CuAu-I-type MnPt, ε_[001] = -0.8%, uniaxial
functional: rev-vdW-DF2
remark: doubtful: the run may have ended in a false, metastable or unconverged electronic or spin state
density of states within about 0.4 eV of the Fermi level: 0.564 states/eV per atom
largest spin moment on one atom: 3.605 μB
experimental value: unstrained MnPt (P4/mmm): ordered moment 4.3 μB (for Mn, neutron diffraction)